| crystal | space group | case | theory | result |
|---|---|---|---|---|
| trigonal ScCuS2 | P3m1, No. 156 | - | r2SCAN meta-GGA | formation energy -1.50 eV/atom |
| orthorhombic WCsCl4 | Cmcm, No. 63 | - | r2SCAN+U | calculated least direct gap 2.73 eV |
| cubic BeRu2W | Fm-3m, No. 225 | - | r2SCAN meta-GGA | volume 13.1 Å³/atom |
| monoclinic CuFeO5As | C2/c, No. 15 | - | r2SCAN+rVV10 | volume 11.7 Å³/atom |
| monoclinic TcCoBi2O6 | P21/c, No. 14 | - | r2SCAN meta-GGA | calculated band gap 0.98 eV |
| orthorhombic Ni3Th7As14 | Imm2, No. 44 | compare: mixture | RPBE against the same mixture | energy in RPBE above the mixture of its competing phases 21 meV per atom |
| La3SbSe3 | R3c | - | DFT (PBEsol) | density 6.83 g/cm³ |
| orthorhombic EuLiSb | Pnma, No. 62 | - | r2SCAN meta-GGA | volume 26.1 Å³/atom |